Simulation summary

With r²SCAN+SOC, we obtain for cubic TiNbWAl in #216 an atomic volume of 16.4 Å³ per atom. With PET-OMat-S (machine-learned potential), we obtain for orthorhombic WCo5Pt6 in #65 a formation energy from the elements of -0.13 eV per atom. Calculations on a neutral zirconium-on-titanium antisite (ZrTi) (site 2 of 2) in trigonal ordered Zr0.5Ti0.5N in #164 (supercell size: 48 atoms) with GGA-PBEsol yield a density of states within about 0.4 eV of the Fermi energy of 0.357 states/eV per atom. Calculations on Zn5IrPd10 in Immm with PET-MAD-S 1.6 (machine-learned potential) yield an atomic volume of 14.3 Å³ per atom. Calculations on Sn substituting for In in Pd2InO4 in C2/c (1 in 4) with r²SCAN yield a substitutional energy of -0.56 eV. Calculations on a neutral vacant gallium site (VGa) (site 4 of 6) in rhombohedral Ga6AlP6As in #160 (supercell size: 42 atoms) with HSE yield a calculated energy gap between occupied and unoccupied states of 0.000 eV. Calculations on a tetragonal LaTiGe(1 0 0) slab in #129 (4.1 Å thick layer) with PBEsol+SOC yield a workfunction of 2.88 eV. With GGA-PBEsol, we obtain for Li4Sr4AsP3 in Pm (remark: doubtful) a total (electronic + ionic) dielectric constant of 19.1. With TM, we obtain for a neutral Ti-on-Mo antisite in Ti2MoBi in P4/mmm (32-atom cell) a density of states within about 0.4 eV of the Fermi energy of 0.765 states/eV per atom. With GGA-PBEsol, we obtain for Ti15VMo8Co8 in F-43m a density of states within about 0.4 eV of the Fermi energy of 0.873 states/eV per atom. With vdW-DF3-opt1, we obtain for a rhombohedral In3Te2(11-20) slab in #166 (4.3 Å thick layer) a workfunction of 4.92 eV. Calculations on tungsten replacing titanium (WTi) (5-fold site) in orthorhombic Ti4N3 in #65 (1 of 16 replaced) with r²SCAN yield a cell parameter a of 5.968 angstrom, a unit-cell edge length b of 8.415 angstrom, a cell parameter along the c axis of 2.989 angstrom, a doped-site bond distance d_avg, averaged over the 5 nearest neighbours of 2.153 angstrom and an atomic volume change ΔΩ/Ω_0 of 0.013 %. Calculations on lithium replacing gallium (LiGa) in tetragonal ordered SrGa0.5Al3.5 in #115 (1 of 4 replaced) with r²SCAN yield a density of states within about 0.4 eV of the Fermi energy of 0.236 states/eV per atom. Calculations on trigonal IrCu3Al6 in #156 with GGA-PBEsol yield a bulk modulus B_0 of 128 GPa. Calculations on a tetragonal LaSc2In3(1 1 0) slab in #123 (10.2 Å thick layer) with GGA-PBEsol yield a density of states within about 0.2 eV of the Fermi energy of 0.796 states/eV per atom. Calculations on triclinic PdSi3P2 in #1 with M06-SX yield a calculated maximum gap around the Fermi energy of 0.378 eV and a calculated energy gap between occupied and unoccupied states of 0.378 eV.